Calculated properties

When a Ga atom (bonded to 5 O; to 6 O without the defect; 2.18 Å from the defect) at an O vacancy (charge 0; the missing O was bonded to 4 Ga; nearest metals Ga at 1.2 Å, Ga at 1.7 Å, Ga at 2.2 Å, Ga at 2.5 Å and Ga at 3.5 Å) in a-Ga₂O₃ is calculated with DFT (r2SCAN) (remark: such values missed their lab check; a learned potential made the glass), the ⁷¹Ga NMR quadrupolar coupling parameter C_Q is -17.0 MHz and the quadrupolar asymmetry parameter ηQ is 0.73.